Computed values

Compound; Case; Method; Remark; C_Q(¹⁷O) [MHz]; Quadrupole asymmetry parameter η
amorphous InGaZnO4; "O atom (bonded to 1 In, 1 Ga and 2 Zn; 3.24 Å from the defect) at interstitial H (charge -1; as H on metal; nearest metals Zn at 1.6 Å, In at 1.9 Å, Zn at 2.6 Å, Ga at 3.0 Å and In at 3.3 Å)"; r²SCAN; "such values missed their lab check; a learned potential made the glass; usually not the lowest form at this charge"; -3.54; 0.62